LuScSi2 in Amm2 was studied in r2SCAN, where its N(E) within ~0.2 eV of E_F equals 0.456 states/eV per atom, its mean carrier speed at the Fermi energy equals 4.965 10⁵ m/s, its modulus of rigidity (Hill average) equals 73.68 GPa, its Hill-averaged Young's modulus equals 178.7 GPa, its Poisson's ratio ν_H in the Hill approximation equals 0.213 and its longitudinal sound velocity v_l (polycrystalline) equals 5.783 km s⁻¹.